rev-vdW-DF2 predicts that Ru(chd)(CO)3 adsorbed on Ru(0001) precovered with 7.5 NH per nm² (1.59 nm² cell, chd: 1,3-cyclohexadiene) (remark: this method missed its lab check on clean surfaces) has an adsorption energy (negative if bound) of -2.92 eV and a change in adsorption energy from the clean surface (positive if weaker) of 0.82 eV.
PBEsol (partly with r2SCAN force constants) + T-matrix and Boltzmann transport predicts that As substituting for Zn in indium gallium zinc oxide (R3m) (modeled as ordered, net charge +1 per defect, ignoring phonon scattering by free carriers, mean over all directions) (remark: the same calculation in r2SCAN missed its lab check on dopants that give free carriers; the defect's scattering is probably a little low; the real, disordered material conducts heat much less well; rough, as it relaxed to another structure than r2SCAN's; that move may be an artifact of one k-point) has a threshold defect concentration (lowering the lattice thermal conductivity at 300 K by 10%) of 8.7e+18 cm⁻³ and a threshold defect concentration (lowering the lattice thermal conductivity at 300 K by 50%) of 2e+20 cm⁻³.
HSE06//r2SCAN+rVV10 gives initially bare m-HfO2(-111) at an oxygen replacement density of 3.1 nm⁻², with 2 Cl taking the place of each O (periodic surface cell, 1.31 nm² in area) a highest occupied level of the slab (relative to vacuum) of -8.17 eV and a lowest unoccupied level of the slab (relative to vacuum) of -3.33 eV.
ωB97M-V//r2SCAN+rVV10 gives adsorbed SF6 on a fluorinated α-Al2O3 (0001) surface carrying 15.3 bridging F atoms per nm² (molecular adsorption, coverage 0.73 nm⁻²) (remark: not checked against measurements) an adsorption energy (negative if bound) of -0.23 eV.
HSE06 ΔSCF on r2SCAN+rVV10 geometries gives an O atom (in a molecule with no bond to the surface; bonded to C; accepting 2 H bonds from O) of intact adsorbed 2,2,6,6-tetramethyl-3,5-heptanedione (enol) on (101) surface of α-cristobalite SiO2 with a single-silanol density of 4.9 nm⁻² (surface coverage 0.61 nm⁻²) (remark: its lab check passed, but had no case like this) a core-level O 1s binding energy (from the vacuum level of the adsorbate-free surface, calibrated to one measured line) of 537.72 eV and a core-level O 1s binding-energy shift (relative to the substrate's own line) of -0.23 eV.
r2SCAN ΔSCF on r2SCAN+rVV10 geometries predicts that a Cl atom (bonded to Si; Cl-Si 2.18 Å) of intact adsorbed SiH2Cl2 on Si(100)-(2×1), with one NH2 and one H on each dimer, and every NH2 on the same side of the row (coverage 0.85 per nm²) (remark: its lab check passed, but had no case like this; at best metastable, as a reacted form is lower) has a core-level Cl 2p3/2 binding energy (from the vacuum level of the adsorbate-free surface, calibrated to one measured line) of 202.73 eV.
r2SCAN+rVV10 gives benzene adsorbed on Mo(110), with half a layer of O in threefold hollows (2×1) (molecular adsorption, coverage 0.89 nm⁻²) a net Bader charge on the adsorbate of 0.08 e and a work function change on adsorption of -0.51 eV.
RPBE gives F2 adsorbed on bare C54-TiSi2(001) (coverage 0.64 per nm², reacted: split into 2 × F (on Ti), 1 F-F bond opened) (remark: not checked against measurements; the thin slab distorts; the surface is metastable, as it has a lower form) a reactive adsorption energy from the gas (negative if exothermic) of -8.84 eV.
r2SCAN on HSE06 geometries predicts that Al substituting for Si in disilicon dinitride oxide (Cmc2_1) (charge +1, spin 1, about C1 symmetry, nucleus: O with 2 Si at 1.60 to 1.64 Å, 2.65 Å from the atom with the most spin, mean of 2 alike) (remark: in a test radical the isotropic part was over 25% off the all-electron value) has an isotropic ¹⁷O hyperfine coupling a of -5.50 MHz and an axial ¹⁷O hyperfine coupling b (A∥ = a + 2b) of -2.85 MHz.
DFT-PBEsol gives polar orthorhombic (Pca21) Hf0.5Zr0.5O2 with Y on 6.25% of the cation sites and compensating vacancies on 1.56% of the O sites (polar-phase (111) in-plane lattice, ε_∥ = 0%, this phase in its lowest-energy epitaxial orientation, single quasirandom Hf15Zr15Y2O63 supercell) (remark: not checked against measurements) an energy relative to the polar Pca21 film of 0.0 meV per formula unit.
harmonic transition-state theory on rev-vdW-DF2 predicts that the reaction Rh(MeCp)(chd)* + O* → Rh(MeCp)* + cyclo[CH(O)CHCH2CH2CHCH]* on Rh(211) (chd: 1,3-cyclohexadiene) (remark: this method missed its lab check on barriers; the barrier may be too low, as DFT didn't follow the whole path; DFT didn't follow the whole path) has a log10 of the backward rate constant in s⁻¹ (300 °C, per site at unit coverages) of -5.7.
ωB97M-V/C-PCM//B3LYP-D4 gives the aqueous reaction H2O + H4O6Si2 (SMILES O[Si]1(O)O[Si](O)(O)O1) → Si(OH)3(OSi(OH)3) (1 molar in pure water, molecules treated as undissociated, explicit solvent omitted) (remark: checked against only a few measurements) a Gibbs energy of reaction at 25 °C of -78.4 kJ/mol.